Computed values

formula	case	theory	remark	result
the reaction CH3N(C)CH2* → CH3NC* + CH2* on Cu(111)	-	optB88-vdW//rev-vdW-DF2	the same calculation in rev-vdW-DF2 missed its lab check; a stray imaginary mode, so a lower structure may lie near	intrinsic activation energy of the surface step, from the adsorbed reactant 1.13 eV
reaction Ti(N(CH3)2)(NH3)* → Ti(N(CH3)2)* + NH3* on N/Ti-terminated TiN(100)	-	rev-vdW-DF2	this method missed its lab check	intrinsic activation energy of the surface step, from the adsorbed reactant 0.94 eV
CH3CH2CH2C* dissociation to CH3CH2CHC* + H* on the NiSi(111) surface exposing both Ni and Si	-	RPBE//rev-vdW-DF2	-	intrinsic activation energy of the surface step, from the adsorbed reactant 0.86 eV
CHCCHCHCCH(a) → CHCCHCHCC(a) + H(a) on the Ru(10-11) facet	-	RPBE//rev-vdW-DF2	-	intrinsic activation energy of the surface step, from the adsorbed reactant 0.65 eV; E_TS relative to the gas-phase reactant -4.25 eV
SiICH2CHCH2* dissociation to SiCH2CHCH2* + I* on the CoSi(100) surface exposing both Co and Si	-	rev-vdW-DF2	this method missed its lab check	intrinsic activation energy of the surface step, from the adsorbed reactant 0.41 eV
SiCl2CH3(a) → SiClCH3(a) + Cl(a) on the Mo(110) facet	-	rev-vdW-DF2	this method missed its lab check; further bonds break past the saddle; the top lies below the separated reactants or products	intrinsic activation energy of the surface step, from the adsorbed reactant -0.01 eV
AlH3Br(a) → AlH3(a) + Br(a) on the W(110) facet	-	r2SCAN+rVV10//rev-vdW-DF2	the same calculation in rev-vdW-DF2 missed its lab check	intrinsic activation energy of the surface step, from the adsorbed reactant 0.58 eV
*WOI3 → *WI3 + *O on t-WSi2(112) (tetragonal phase, Si-terminated)	-	r2SCAN+rVV10//rev-vdW-DF2	the same calculation in rev-vdW-DF2 missed its lab check; the surface itself rearranges; the saddle has no imaginary mode on a rigid slab	intrinsic activation energy of the surface step, from the adsorbed reactant 0.22 eV
reaction cyclo[CH2CH2CH2CH2CH2CH]* → cyclo[CH2CH2CH2CH2CHCH]* + H* on Si-terminated hexagonal MoSi2(10-11)	-	rev-vdW-DF2	this method missed its lab check	intrinsic activation energy of the surface step, from the adsorbed reactant 1.40 eV
scission of CH3CCH3* into CH3CCH2* and H* on γ-TiAl(110) terminated by Al	-	rev-vdW-DF2	this method missed its lab check	intrinsic activation energy of the surface step, from the adsorbed reactant 0.89 eV
the reaction SiClI* → SiI* + Cl* on Ru/Si-terminated CsCl-type RuSi(110)	-	optB88-vdW//rev-vdW-DF2	the same calculation in rev-vdW-DF2 missed its lab check	intrinsic activation energy of the surface step, from the adsorbed reactant 0.56 eV
reaction Al(acac)(CH3)2* → Al(CH3)2* + acac* on Rh(211)	acac: acetylacetonate	optB88-vdW//rev-vdW-DF2	the same calculation in rev-vdW-DF2 missed its lab check; only an estimate, as no saddle converged	intrinsic activation energy of the surface step, from the adsorbed reactant 0.76 eV; E_TS relative to the gas-phase reactant -1.40 eV